* InGaZnO4 (amorphous, quench rate = 3 K/ps), O atom (bonded to 2 In and 1 Ga; to 2 In, 1 Ga and 1 Zn without the defect; 3.67 Å from the defect) at interstitial H (charge +1; as a hydroxyl; nearest metals Zn at 2.3 Å, Ga at 2.4 Å, In at 2.5 Å, In at 2.8 Å and Zn at 3.0 Å): r2SCAN meta-GGA (remark: not checked against measurements; a learned potential made the glass; includes a lasting rearrangement of the glass; without the cell's charged background, about 0.2 eV higher per unit of positive charge; with the core hole its sign may differ) O 1s XPS binding energy shift (initial-state approximation) referenced to the mean of all O sites in the defect-free film -0.31 eV, defect-induced initial-state shift in the O 1s binding energy of the same atom 0.08 eV
* amorphous In-Zn oxide (In:Zn = 1:5), O atom (bonded to 4 Zn; 2.82 Å from the defect) at an O vacancy holding one H (charge +1; as H on metal; the missing O was bonded to 1 In and 3 Zn; nearest metals Zn at 1.9 Å, Zn at 2.0 Å, In at 2.4 Å, Zn at 2.8 Å and Zn at 3.1 Å): r2SCAN meta-GGA (remark: not checked against measurements; a learned potential made the glass; without the cell's charged background, about 0.2 eV higher per unit of positive charge; with the core hole its sign may differ) O 1s XPS binding energy shift (initial-state approximation) referenced to the mean of all O sites in the defect-free film 0.55 eV, defect-induced initial-state shift in the O 1s binding energy of the same atom 0.17 eV
* amorphous In-Ga-Zn oxide (In:Ga:Zn = 3:1:2), O atom (bonded to 2 In and 2 Zn; 3.12 Å from the defect) at interstitial H (charge +1; as a hydroxyl; nearest metals Zn at 2.4 Å, In at 2.5 Å, Ga at 2.6 Å, Ga at 2.9 Å and In at 2.9 Å): r2SCAN meta-GGA (remark: not checked against measurements; a learned potential made the glass; includes a lasting rearrangement of the glass; without the cell's charged background, about 0.2 eV higher per unit of positive charge; with the core hole its sign may differ) O 1s XPS binding energy shift (initial-state approximation) referenced to the mean of all O sites in the defect-free film -0.08 eV, defect-induced initial-state shift in the O 1s binding energy of the same atom -0.60 eV
* amorphous In-Ga-Zn oxide (In:Ga:Zn = 2:2:1), O atom (bonded to 3 In and 1 Ga; to 2 In and 1 Ga without the defect; 3.80 Å from the defect) at interstitial H (charge -1; as H on metal; nearest metals In at 1.8 Å, In at 2.1 Å, Ga at 3.3 Å, Zn at 3.4 Å and In at 3.6 Å): r2SCAN meta-GGA (remark: not checked against measurements; a learned potential made the glass; usually not the lowest form at this charge; without the cell's charged background, about 0.2 eV higher per unit of positive charge; with the core hole its sign may differ) O 1s XPS binding energy shift (initial-state approximation) referenced to the mean of all O sites in the defect-free film 0.02 eV, defect-induced initial-state shift in the O 1s binding energy of the same atom -0.07 eV
* amorphous InGaZnO_x (In/Ga/Zn molar ratio 1/3/2), O atom (bonded to 1 In and 2 Ga; 3.89 Å from the defect) at an O vacancy holding one H (charge -1; as H on metal; the missing O was bonded to 1 In, 1 Ga and 1 Zn; nearest metals Zn at 1.8 Å, In at 2.3 Å, Ga at 2.8 Å, Zn at 3.2 Å and Ga at 3.5 Å): r2SCAN meta-GGA (remark: not checked against measurements; a learned potential made the glass; metals trap two of the electrons, and in HSE06 such forms are almost never as stable as charge +1; includes a lasting rearrangement of the glass; without the cell's charged background, about 0.2 eV higher per unit of positive charge; with the core hole its sign may differ) O 1s XPS binding energy shift (initial-state approximation) referenced to the mean of all O sites in the defect-free film -0.34 eV, defect-induced initial-state shift in the O 1s binding energy of the same atom -0.15 eV
* non-crystalline In-Zn oxide of metal composition In:Zn = 1:2, O atom (neighbours Zn at 1.91 Å (which has 3 O), Zn at 1.95 Å (4 O), Zn at 2.00 Å (4 O), Zn at 2.07 Å (5 O); 2.73 Å from the defect) at an O vacancy (charge 0; the missing O was bonded to 1 In and 3 Zn; nearest metals In at 1.9 Å, Zn at 2.0 Å, Zn at 2.5 Å, Zn at 2.6 Å and Zn at 3.3 Å): r2SCAN meta-GGA (remark: not checked against measurements; a learned potential made the glass; the structure isn't a minimum in HSE06; includes a lasting rearrangement of the glass; with the core hole its sign may differ) O 1s XPS binding energy shift (initial-state approximation) referenced to the mean of all O sites in the defect-free film 0.61 eV, defect-induced initial-state shift in the O 1s binding energy of the same atom 0.64 eV
* amorphous InGaZnO_x (In/Ga/Zn molar ratio 2/1/2), O atom (bonded to 1 In and 3 Zn; 4.00 Å from the defect) at interstitial H (charge -1; as H on metal; nearest metals Zn at 1.8 Å, In at 1.9 Å, Zn at 2.4 Å, In at 3.3 Å and Zn at 3.4 Å): r2SCAN meta-GGA (remark: not checked against measurements; a learned potential made the glass; usually not the lowest form at this charge; without the cell's charged background, about 0.2 eV higher per unit of positive charge; with the core hole its sign may differ) O 1s XPS binding energy shift (initial-state approximation) referenced to the mean of all O sites in the defect-free film 0.12 eV, defect-induced initial-state shift in the O 1s binding energy of the same atom -0.03 eV
* non-crystalline In-Ga oxide of metal composition In:Ga = 3:1, O atom (bonded to 3 In; 3.26 Å from the defect) at an O vacancy holding one H (charge +1; as H on metal; the missing O was bonded to 1 In and 2 Ga; nearest metals Ga at 2.1 Å, In at 2.3 Å, Ga at 2.7 Å, Ga at 3.3 Å and In at 3.5 Å): r2SCAN meta-GGA (remark: not checked against measurements; a learned potential made the glass; without the cell's charged background, about 0.2 eV higher per unit of positive charge; with the core hole its sign may differ) O 1s XPS binding energy shift (initial-state approximation) referenced to the mean of all O sites in the defect-free film -0.04 eV, defect-induced initial-state shift in the O 1s binding energy of the same atom 0.16 eV
* amorphous InGaZnO_x (In/Ga/Zn molar ratio 4/2/3), O atom (bonded to 2 In, 1 Ga and 1 Zn; 2.87 Å from the defect) at interstitial H (charge -1; as a hydroxyl; nearest metals Ga at 2.2 Å, Zn at 2.2 Å, Ga at 2.5 Å, Zn at 2.6 Å and In at 3.1 Å): r2SCAN meta-GGA (remark: not checked against measurements; a learned potential made the glass; metals trap two of the electrons, and in HSE06 such forms are almost never as stable as charge +1; includes a lasting rearrangement of the glass; without the cell's charged background, about 0.2 eV higher per unit of positive charge; with the core hole its sign may differ) O 1s XPS binding energy shift (initial-state approximation) referenced to the mean of all O sites in the defect-free film 0.07 eV, defect-induced initial-state shift in the O 1s binding energy of the same atom 0.08 eV
* non-crystalline In-Zn oxide of metal composition In:Zn = 1:3, O atom (bonded to 2 In and 2 Zn; 3.28 Å from the defect) at an O vacancy (charge 0; the missing O was bonded to 1 In and 3 Zn; nearest metals Zn at 1.8 Å, Zn at 1.8 Å, Zn at 1.8 Å, In at 2.2 Å and Zn at 3.1 Å): r2SCAN meta-GGA (remark: not checked against measurements; a learned potential made the glass; includes a lasting rearrangement of the glass; with the core hole its sign may differ) O 1s XPS binding energy shift (initial-state approximation) referenced to the mean of all O sites in the defect-free film -0.05 eV, defect-induced initial-state shift in the O 1s binding energy of the same atom 0.02 eV
* non-crystalline Ga-Zn oxide of metal composition Ga:Zn = 5:1, O atom (bonded to 2 Ga and 1 Zn; 3.93 Å from the defect) at an O vacancy (charge +2; the missing O was bonded to 3 Ga and 1 Zn; nearest metals Ga at 2.1 Å, Ga at 2.3 Å, Ga at 2.8 Å, Zn at 2.9 Å and Ga at 3.1 Å): r2SCAN meta-GGA (remark: not checked against measurements; a learned potential made the glass; includes a lasting rearrangement of the glass; without the cell's charged background, about 0.2 eV higher per unit of positive charge; with the core hole its sign may differ) O 1s XPS binding energy shift (initial-state approximation) referenced to the mean of all O sites in the defect-free film -0.11 eV, defect-induced initial-state shift in the O 1s binding energy of the same atom 0.11 eV
* amorphous InGaZnO_x (In/Ga/Zn molar ratio 1/1/4), O atom (bonded to 4 Zn; 3.23 Å from the defect) at an O vacancy (charge 0; the missing O was bonded to 4 Zn; nearest metals Zn at 1.5 Å, Zn at 1.8 Å, Zn at 1.9 Å, Zn at 3.2 Å and Zn at 3.3 Å): r2SCAN meta-GGA (remark: not checked against measurements; a learned potential made the glass; with the core hole its sign may differ) O 1s XPS binding energy shift (initial-state approximation) referenced to the mean of all O sites in the defect-free film -0.10 eV, defect-induced initial-state shift in the O 1s binding energy of the same atom -0.07 eV
* non-crystalline In-Zn oxide of metal composition In:Zn = 1:1, O atom (bonded to 2 In and 2 Zn; 3.37 Å from the defect) at interstitial H (charge +1; as a hydroxyl; nearest metals Zn at 2.5 Å, In at 2.6 Å, In at 2.6 Å, Zn at 2.6 Å and Zn at 2.9 Å): r2SCAN meta-GGA (remark: not checked against measurements; a learned potential made the glass; includes a lasting rearrangement of the glass; without the cell's charged background, about 0.2 eV higher per unit of positive charge; with the core hole its sign may differ) O 1s XPS binding energy shift (initial-state approximation) referenced to the mean of all O sites in the defect-free film 0.36 eV, defect-induced initial-state shift in the O 1s binding energy of the same atom -0.02 eV
* amorphous InGaZnO_x (In/Ga/Zn molar ratio 10/1/1), O atom (bonded to 3 In; 3.55 Å from the defect) at an O vacancy holding one H (charge -1; as H on metal; the missing O was bonded to 3 In; nearest metals In at 2.1 Å, In at 2.2 Å, In at 2.4 Å, Ga at 2.9 Å and In at 3.5 Å): r2SCAN meta-GGA (remark: not checked against measurements; a learned potential made the glass; it may ionize in a larger cell; metals trap two of the electrons, and in HSE06 such forms are almost never as stable as charge +1; includes a lasting rearrangement of the glass; without the cell's charged background, about 0.2 eV higher per unit of positive charge; with the core hole its sign may differ) O 1s XPS binding energy shift (initial-state approximation) referenced to the mean of all O sites in the defect-free film -0.05 eV, defect-induced initial-state shift in the O 1s binding energy of the same atom 0.21 eV
* amorphous In-Ga-Zn oxide (In:Ga:Zn = 5:1:3), O atom (bonded to 4 In; 3.15 Å from the defect) at an O vacancy holding two H (charge 0; as two H on metals; the missing O was bonded to 3 In and 1 Zn; nearest metals In at 2.0 Å, In at 2.5 Å, Zn at 2.5 Å, In at 2.7 Å and In at 2.8 Å): r2SCAN meta-GGA (remark: not checked against measurements; a learned potential made the glass; includes a lasting rearrangement of the glass; with the core hole its sign may differ) O 1s XPS binding energy shift (initial-state approximation) referenced to the mean of all O sites in the defect-free film 0.10 eV, defect-induced initial-state shift in the O 1s binding energy of the same atom 0.04 eV
* amorphous Ga-Zn oxide (Ga:Zn = 1:1), O atom (bonded to 2 Ga and 1 Zn; 3.41 Å from the defect) at interstitial H (charge -1; as H on metal; nearest metals Zn at 1.6 Å, Ga at 2.6 Å, Zn at 2.6 Å, Zn at 3.0 Å and Ga at 3.1 Å): r2SCAN meta-GGA (remark: not checked against measurements; a learned potential made the glass; usually not the lowest form at this charge; without the cell's charged background, about 0.2 eV higher per unit of positive charge; with the core hole its sign may differ) O 1s XPS binding energy shift (initial-state approximation) referenced to the mean of all O sites in the defect-free film 0.07 eV, defect-induced initial-state shift in the O 1s binding energy of the same atom -0.01 eV
* non-crystalline In-Ga oxide of metal composition In:Ga = 1:5, O atom (bonded to 1 In and 2 Ga; 2.53 Å from the defect) at an O vacancy holding one H (charge +1; as H on metal; the missing O was bonded to 3 Ga; nearest metals Ga at 1.8 Å, Ga at 2.2 Å, Ga at 2.3 Å, Ga at 2.8 Å and Ga at 3.4 Å): r2SCAN meta-GGA (remark: not checked against measurements; a learned potential made the glass; without the cell's charged background, about 0.2 eV higher per unit of positive charge; with the core hole its sign may differ) O 1s XPS binding energy shift (initial-state approximation) referenced to the mean of all O sites in the defect-free film -0.58 eV, defect-induced initial-state shift in the O 1s binding energy of the same atom 0.29 eV
* non-crystalline Ga2O3, O atom (bonded to 4 Ga; to 3 Ga without the defect; 3.07 Å from the defect) at an O vacancy holding one H (charge -1; as H on metal; the missing O was bonded to 3 Ga; nearest metals Ga at 1.1 Å, Ga at 1.6 Å, Ga at 2.5 Å, Ga at 3.1 Å and Ga at 3.4 Å): r2SCAN meta-GGA (remark: not checked against measurements; a learned potential made the glass; metals trap two of the electrons, and in HSE06 such forms are almost never as stable as charge +1; without the cell's charged background, about 0.2 eV higher per unit of positive charge; with the core hole its sign may differ) O 1s XPS binding energy shift (initial-state approximation) referenced to the mean of all O sites in the defect-free film 0.57 eV, defect-induced initial-state shift in the O 1s binding energy of the same atom 0.48 eV
* amorphous InGaZnO_x (In/Ga/Zn molar ratio 1/2/1), O atom (neighbours Ga at 1.86 Å (which has 4 O), Zn at 1.99 Å (4 O), In at 2.24 Å (5 O)), defect-free quenched configuration #3: r2SCAN meta-GGA (remark: not checked against measurements; a learned potential made the glass) O 1s XPS binding energy shift (initial-state approximation) referenced to the mean of all O sites in the defect-free film 0.22 eV